| Crystal | Symmetry | System | Functional | max. displacement of host atoms [Å] |
|---|---|---|---|---|
| TlMnSbI6 | P312 | neutral H interstitial, 27-atom cell | r²SCAN | 0.703 |